Simulation summary

pristine W(110), reaction Mo(CO)6 → Mo(CO)5* + CO* at a full inhibitor layer of thiophene (bound by thiophene → C4H4S*; 2.7 per nm²), less one molecule per cell,, supercell area 1.48 nm², p_gas = 10 Pa by transition-state theory on optB88-vdW//r2SCAN+rVV10 (remark: not checked against measurements; an upper limit; with estimated vibrations) -> log10 of the probability of reaction per gas-surface collision at 250 °C 0.0
pristine Ru(0001), reaction RuO4 → RuO3* + O* at a full inhibitor layer of (dimethylamino)trimethylsilane (bound by SiMe3(NMe2) → SiC5H14N* + ½ H2; 1.9 per nm²), supercell area 1.57 nm², p_gas = 10 Pa by transition-state theory on rev-vdW-DF2//r2SCAN+rVV10 (remark: not checked against measurements; from a constrained structure, not a true saddle; the inhibitors move aside, over an unknown barrier; with estimated vibrations) -> log10 of the probability of reaction per gas-surface collision at 250 °C 0.0
the gas-phase silylation Ir(acac)(CO)2 + SiH4 → Ir(SiH3)(CO)2 + Hacac, Hacac: acetylacetone (enol), acac: acetylacetonate by transition-state theory with Eckart tunneling on ωB97M-V//ωB97X-D3(BJ) (remark: not checked against measurements) -> log₁₀ reaction probability per collision (100 °C, high-pressure limit) -19.6, log₁₀ reaction probability per collision (200 °C, high-pressure limit) -16.1, log₁₀ reaction probability per collision (300 °C, high-pressure limit) -13.8, log₁₀ reaction probability per collision (400 °C, high-pressure limit) -12.2
gas-phase reaction RuCp2 + C6H5OH → Ru(OC6H5)Cp + CpH, second reactant: a molecular model of a phenolic hydroxyl; surface modeled: an oxidised carbon mask, or a resist by transition-state theory with Eckart tunneling on ωB97M-V//ωB97X-D3(BJ) (remark: not checked against measurements) -> log₁₀ reaction probability per collision (100 °C, high-pressure limit) -31.6, log₁₀ reaction probability per collision (200 °C, high-pressure limit) -26.0, log₁₀ reaction probability per collision (300 °C, high-pressure limit) -22.4, log₁₀ reaction probability per collision (400 °C, high-pressure limit) -19.8
protolytic cleavage of a ligand from WCl5 by (CH3)3CNH2 yielding W((CH3)3CNH)Cl4 and HCl in the gas phase by transition-state theory with Eckart tunneling on ωB97M-V//ωB97X-D3(BJ) (remark: this method missed its lab check on rates; strong spin-orbit coupling is left out) -> log₁₀ reaction probability per collision (100 °C, high-pressure limit) -7.6, log₁₀ reaction probability per collision (200 °C, high-pressure limit) -7.3, log₁₀ reaction probability per collision (300 °C, high-pressure limit) -7.0, log₁₀ reaction probability per collision (400 °C, high-pressure limit) -6.8
a-HfO2 with a surface OH coverage of 6.7 per nm², reaction OH* + Hhfac → hfac* + H2O (Hhfac = hexafluoroacetylacetone (enol)), supercell area 1.19 nm², p_gas = 10 Pa by transition-state theory on HSE06-D3(BJ)//r2SCAN+rVV10 (remark: r2SCAN+rVV10 missed its lab check on sticking probabilities; one patch of a glass that a learned potential made; with estimated vibrations) -> log10 of the probability of reaction per gas-surface collision at 250 °C -0.2
clean TiN(100), reaction [C4H9S]* + Ru(tmm)(CO)3 → [C4H9S]Ru(tmm)(CO)2* + CO (Ru(tmm)(CO)3 = tricarbonyl(trimethylenemethane)ruthenium) at a full inhibitor layer of butanethiol (bound by BuSH → C4H9S* + ½ H2; 5.6 per nm²), supercell area 1.78 nm², p_gas = 10 Pa by transition-state theory on rev-vdW-DF2//r2SCAN+rVV10 (remark: not checked against measurements; from a constrained structure, not a true saddle; the reference layer relaxed to a lower form; with estimated vibrations) -> log10 of the probability of reaction per gas-surface collision at 250 °C -55.5
pristine Mo(110), reaction MoCl5 → MoCl4* + Cl* at a full inhibitor layer of tris(dimethylamino)(methyl)silane (bound by SiMe(NMe2)3 → SiC5H15N2* + C2H6N*; 1.3 per nm²), supercell area 1.54 nm², p_gas = 10 Pa by transition-state theory on rev-vdW-DF2//r2SCAN+rVV10 (remark: not checked against measurements; an upper limit; the inhibitors move aside, over an unknown barrier; with estimated vibrations) -> log10 of the probability of reaction per gas-surface collision at 400 °C -1.3
a-Al2O3 with a surface OH coverage of 7.2 per nm², reaction Mo(C6H6)2 → Mo(C6H6)* + C6H6 at a full inhibitor layer of (dimethylamino)trimethylsilane (bound by SiMe3(NMe2) + H* → SiC3H9* + C2H7N; 2.7 per nm²), less one molecule per cell,, supercell area 1.11 nm², p_gas = 10 Pa by transition-state theory on r2SCAN+rVV10 (remark: not checked against measurements; a structure isn't fully relaxed; from a constrained structure, not a true saddle; one patch of a glass that a learned potential made; the slab has a lower form; the true top may be higher; with estimated vibrations) -> log10 of the probability of reaction per gas-surface collision at 250 °C -13.8
the gas-phase protolysis Ru(EtCp)(dmpd) + N2H4 → Ru(NH2NH)(dmpd) + EtCpH, EtCpH: 1-ethylcyclopentadiene, dmpd: 2,4-dimethylpentadienyl by transition-state theory with Eckart tunneling on ωB97M-V//ωB97X-D3(BJ) (remark: this method missed its lab check on rates; part of the path wasn't followed, so the barrier may be higher) -> log₁₀ reaction probability per collision (100 °C, high-pressure limit) -29.0, log₁₀ reaction probability per collision (200 °C, high-pressure limit) -24.2, log₁₀ reaction probability per collision (300 °C, high-pressure limit) -21.0, log₁₀ reaction probability per collision (400 °C, high-pressure limit) -18.8
gas-phase reaction MoH2Cp2 + cyclo[OSiH2OSiH2OSiH2OSiH2] → MoH(OSiH2OSiH2OSiH2OSiH3)Cp2, second reactant: a molecular model of a siloxane ring of four Si; surface modeled: silica by transition-state theory with Eckart tunneling on ωB97M-V//ωB97X-D3(BJ) (remark: not checked against measurements; part of the path wasn't followed, so the barrier may be higher) -> log₁₀ reaction probability per collision (100 °C, high-pressure limit) -34.4, log₁₀ reaction probability per collision (200 °C, high-pressure limit) -28.5, log₁₀ reaction probability per collision (300 °C, high-pressure limit) -24.7, log₁₀ reaction probability per collision (400 °C, high-pressure limit) -22.0
amorphous MoO3 with 4.1 OH per nm² (a model of molybdenum's native oxide), reaction O-H* + HfCp(NMe2)3 → O-Hf(C5H5)(NMe2)2* + HNMe2 (HfCp(NMe2)3 = (cyclopentadienyl)tris(dimethylamido)hafnium), 1.46 nm² cell, gas at 10 Pa by transition-state theory on HSE06-D3(BJ)//r2SCAN+rVV10 (remark: r2SCAN+rVV10 missed its lab check on sticking probabilities; an upper limit; its electronic state is in doubt; no saddle was found; one patch of a glass that a learned potential made) -> log10 of the probability of reaction per gas-surface collision at 250 °C 0.0